Simulation summary

3C-SiC (#216), B-N pair (B_{C}–N_{C}), 3C polytype, charge +1, spin 1/2, about Cs symmetry, nucleus: Si with 4 C at 1.88 to 1.90 Å, 4.76 Å from the atom with the most spin, mean of 2 alike; DD-PBE0 on HSE06 geometries (remark: the isotropic part lacks core polarization); isotropic hyperfine interaction with the ²⁹Si nucleus: -1.41 MHz; anisotropic ²⁹Si hyperfine constant b (A∥ = a + 2b): -2.79 MHz
Si, Zn-Cr pair (Zn_{Si}–Cr_{i}), charge 0, spin 2, about Cs symmetry, nucleus: Si with 4 Si at 2.33 to 2.42 Å and 1 Cr at 2.54 Å, 2.54 Å from the atom with the most spin, mean of 2 alike; r2SCAN on HSE06 geometries (remark: the isotropic part lacks core polarization); isotropic hyperfine interaction with the ²⁹Si nucleus: 7.20 MHz; anisotropic ²⁹Si hyperfine constant b (A∥ = a + 2b): 1.11 MHz